the gas-phase dissociative electron attachment e⁻ + Y(NHMe)3 → Y(NHMe)2 + NHMe⁻ by r²SCAN-D4//ωB97X-D3(BJ) (remark: not checked against measurements) => 0 K thermochemical limit for the reaction 3.31 eV